According to rev-vdW-DF2, the elementary step NHN* + * → N2* + H* on Ni(111) has a N-H distance in the transition state (breaking bond) of 1.32 Å, a magnitude of the transition state's imaginary frequency (rigid slab) of 1189 cm-1, a net Bader charge on the adsorbate in the transition state of -0.57 e and a zero-point correction to the forward barrier of -0.19 eV. According to r2SCAN, the C54 TiSi2(001) / about 10 Å of melt-quenched TaN / C54 TiSi2(001) junction (mean of 3 small samples, listed from the bottom up, close-packed rows parallel, with a the shortest axis and c the longest) (remark: this method missed its lab check; a learned potential made the glass; the parted faces rebuild; it has moments that may be an artifact) has a relaxed work of separation (at the weakest rigid cut) of 2.97 J/m². According to r²SCAN+rVV10, Zr-doped wurtzite Al0.75Sc0.25N with Zr on 6.25% of cation sites and charge-compensating vacancies on 2.08% of cation sites ((0001) film at +1% biaxial strain, one quasi-random Al32Sc12Zr3N48 cell, single domain) (remark: not checked against measurements) has a piezoelectric constant e33 of 2.93 C/m², a piezoelectric constant e31 of -0.64 C/m², a piezoelectric constant e15 of -0.15 C/m² and a piezoelectric constant e31,f of a clamped film of -2.47 C/m². At the HSE06 (relaxed in HSE06) level, H_O in a-InZnO (In:Zn = 1:5) (mean over sites) (remark: a learned potential made the glass; not checked against measurements; in r2SCAN it would probably ionise first at some sites) shows a lowest single-hop barrier (charge +1, from H on metal to a hydroxyl) of 1.33 eV. At the r2SCAN level, Y4Rh9Si5 in R-3m, no. 166 (r2SCAN structure) shows a product ρλ of resistivity and mean free path (constant mean free path, along a) of 30.8 ×10⁻¹⁶ Ω m², a product ρλ of resistivity and mean free path (constant mean free path, along c) of 11.8 ×10⁻¹⁶ Ω m² and a product ρλ of resistivity and mean free path (constant mean free path, from the conductivity's mean over directions) of 20.0 ×10⁻¹⁶ Ω m². According to r²SCAN on HSE06 geometries, the As_Si–V_C center in 4H-SiC (4H polytype, charge +2, spin 1/2, on the hexagonal site of C and the hexagonal site of Si, about C3v symmetry, nucleus: C with 4 Si at 1.88 to 1.89 Å, 4.78 Å from the atom with the most spin, mean of 3 alike) (remark: in a test radical the isotropic part was over 25% off the all-electron value) has an isotropic ¹³C hyperfine coupling a of 7.06 MHz and an axial ¹³C hyperfine coupling b (A∥ = a + 2b) of 1.23 MHz. At the TASK on r²SCAN geometries level, heavily Si-doped GaN (P6₃mc) at a doping level of 6.1×10²⁰ cm⁻³ (1.39% of N replaced) (periodic array of neutral dopants, at the undoped r2SCAN lattice, no spin-orbit coupling) (remark: not checked against measurements) shows a band velocity relative to the undoped band's (corrected for the array's band folding, valence band, at the level that one hole per dopant would reach) of 0.96, a spectral weight kept by the unfolded band (valence band, at the level that one hole per dopant would reach) of 67 %, a share of the band on Si (valence band, at the level that one hole per dopant would reach) of 0.2 % and a share of the band on the replaced atom before doping (valence band, at the level that one hole per dopant would reach) of 1.1 %. According to r2SCAN, an O atom (bonded to 1 In and 2 Ga; 3.65 Å from the defect) at an O vacancy holding one H (charge -1; as H on metal; the missing O was bonded to 4 In; nearest metals In at 2.1 Å, In at 2.3 Å, In at 2.3 Å, In at 2.6 Å and Ga at 3.1 Å) in amorphous In-Ga mixed oxide with a molar In-to-Ga ratio of 1:1 (remark: not checked against measurements; a learned potential made the glass; it may ionize in a larger cell; metals trap two of the electrons, and in HSE06 such forms are almost never as stable as charge +1; without the cell's charged background, about 0.2 eV higher per unit of positive charge; with the core hole its sign may differ) has an initial-state O 1s binding-energy shift (relative to its element's mean in the defect-free film) of -0.32 eV and an initial-state O 1s binding-energy shift (relative to the same atom without the defect) of -0.37 eV. According to r²SCAN + SOC + Boltzmann transport with a constant mean free path, Zr5Sn3C in P63/mcm, no. 193 (r2SCAN structure) (remark: the same calculation in r2SCAN missed its lab check; so anisotropic that a polycrystal's value can lie far from the mean) has an ordinary weak-field Hall coefficient at 295 K (negative if electron-like) (field along a) of -2.06 ×10⁻¹⁰ m³/C, an ordinary weak-field Hall coefficient at 295 K (negative if electron-like) (field along c) of -7.97 ×10⁻¹⁰ m³/C and an ordinary weak-field Hall coefficient at 295 K (negative if electron-like) (averaged over directions) of -4.03 ×10⁻¹⁰ m³/C. According to PBE0-D3(BJ)//ωB97X-D3(BJ), the gas-phase dissociative ionization e⁻ + SeHPh → SeH⁺ + Ph + 2 e⁻ (remark: not checked against measurements) has a thermochemical threshold energy at 0 K of 12.93 eV. At the RPBE + defect scattering theory level, TaSi2 in P6222, no. 180 (remark: not checked against measurements; this defect holds the excess only above a site fraction of about 7e-09 at 400 °C) shows a residual resistivity per at.% of excess Ta (dilute limit, with Ta on Si's site as the compensating defect) of 54.5 μΩ cm. According to LAK on r²SCAN geometries, a Zn atom (bonded to 4 O; 2.67 Å from the defect) at interstitial H (charge -1; as H on metal; nearest metals In at 1.9 Å, In at 1.9 Å, Zn at 2.7 Å, In at 3.2 Å and In at 3.3 Å) in a-In–Ga–Zn–O with cation ratio In:Ga:Zn = 3:2:1 (remark: such values missed their lab check; a learned potential made the glass; usually not the lowest form at this charge) has a quadrupole coupling C_Q of ⁶⁷Zn of 22.3 MHz. At the HSE06 on r²SCAN geometries level, a Zn atom (bonded to 4 O; 2.46 Å from the defect) at interstitial H (charge -1; as a hydroxyl; nearest metals Ga at 2.4 Å, Zn at 2.5 Å, Zn at 2.9 Å, Zn at 2.9 Å and Ga at 3.1 Å) in a-InGaZnO4 (cooling rate 3 K/ps) (remark: such values missed their lab check; a learned potential made the glass; metals trap two of the electrons, and in HSE06 such forms are almost never as stable as charge +1) shows a quadrupole coupling C_Q of ⁶⁷Zn of -13.6 MHz. At the r2SCAN level, a metal with a share of the trapped electrons at an O vacancy (charge 0) in amorphous In-Zn mixed oxide with a molar In-to-Zn ratio of 2:1 (remark: such values missed their lab check, which had only other elements; a learned potential made the glass; some sites may ionize in a larger cell) shows a size of the quadrupole coupling C_Q of ¹¹⁵In (mean over 7 sites where that is In) of 196 MHz, a size of the quadrupole coupling C_Q of ¹¹⁵In (lowest of 7 sites where that is In) of 132 MHz, a size of the quadrupole coupling C_Q of ¹¹⁵In (highest of 7 sites where that is In) of 245 MHz and a scatter (1σ) of the size of the quadrupole coupling C_Q of ¹¹⁵In (over 7 sites where that is In) of 45 MHz. According to r2SCAN, the point defect F_O in cubic Dy2O3 has a unpaired electrons (charge +1) of 0.0 and a unpaired electrons (charge 0) of 1. According to rev-vdW-DF2, ZnEt2 adsorbed on Ru(0001), with a quarter layer of O in hcp hollows (2×2) (coverage 0.57 per nm², intact) (remark: at best metastable, as a reacted form is lower in r2SCAN+rVV10) has a shortest bond from adsorbate H to surface Ru of 1.95 Å.